DFT results

MnGe₇SeTe₇ [Cm, no. 8] | PBEsol | magnetic moment per atom: 0.31 μB/atom